r2SCAN meta-GGA run on Cs₂Sn₂Br₄ClI [No. 38] (remark: doubtful: the cell and its end members may not have kept one structure) finished: energy relative to the composition-weighted average of Cs₂Sn₂Cl₅I and Cs₂Sn₂Br₅I in their Amm2 forms = -0.865 meV atom⁻¹